First-principles data

According to r2SCAN+rVV10 and HSE06, MnSiS4 [C2/m, #12] has a static dielectric constant of 15.1.

According to r2SCAN and r2SCAN+rVV10, Cs2SeCl6 [Fm-3m, #225] has a static dielectric constant of 6.5.